First-principles data

r²SCAN predicts that zirconium disilicide [Cmmm] has an elastic stiffness constant C44 of 98.9 GPa, an elastic stiffness constant C55 of 133 GPa and an elastic stiffness constant C66 of 99.4 GPa.

r²SCAN gives SrMgPt2Al2 [P-3m1] an elastic stiffness constant C11 of 167 GPa, an elastic stiffness constant C12 of 70.3 GPa, an elastic stiffness constant C13 of 43.8 GPa, an elastic stiffness constant C33 of 98.6 GPa, an elastic stiffness constant C44 of 25.4 GPa and an elastic stiffness constant C14 of 1.9 GPa.

r²SCAN predicts that the Sc-Rh-Cu compound Sc2RhCu [Fm-3m] has an elastic stiffness constant C11 of 170 GPa, an elastic stiffness constant C12 of 96.6 GPa and an elastic stiffness constant C44 of 47.1 GPa.

r²SCAN predicts that the Co-Rh-Pt compound CoRh2Pt5 [Fmmm] has an elastic stiffness constant C44 of 128 GPa, an elastic stiffness constant C55 of 66.4 GPa and an elastic stiffness constant C66 of 129 GPa.

r²SCAN+rVV10 predicts that C10H22N4O10 [C2] has an elastic stiffness constant C44 of 3.3 GPa, an elastic stiffness constant C55 of 17.8 GPa, an elastic stiffness constant C66 of 2.0 GPa, an elastic stiffness constant C15 of -3.1 GPa, an elastic stiffness constant C25 of -0.1 GPa and an elastic stiffness constant C35 of 0.4 GPa.

r²SCAN gives manganese nickel silicide (Mn2Ni5Si) [Pbam] an elastic stiffness constant C11 of 351 GPa, an elastic stiffness constant C12 of 77.8 GPa, an elastic stiffness constant C13 of 143 GPa, an elastic stiffness constant C22 of 340 GPa, an elastic stiffness constant C23 of 161 GPa and an elastic stiffness constant C33 of 257 GPa.

r²SCAN gives In2 O9 Te3 [Pnma] an elastic stiffness constant C11 of 91.9 GPa, an elastic stiffness constant C12 of 35.0 GPa, an elastic stiffness constant C13 of 40.6 GPa, an elastic stiffness constant C22 of 155 GPa, an elastic stiffness constant C23 of 30.1 GPa and an elastic stiffness constant C33 of 112 GPa.

r²SCAN predicts that O7 Te3 Tl2 [P-1] has an elastic stiffness constant C44 of 11.7 GPa, an elastic stiffness constant C55 of 11.7 GPa, an elastic stiffness constant C66 of 13.3 GPa, an elastic stiffness constant C14 of 6.2 GPa, an elastic stiffness constant C15 of 2.4 GPa and an elastic stiffness constant C16 of 0.9 GPa.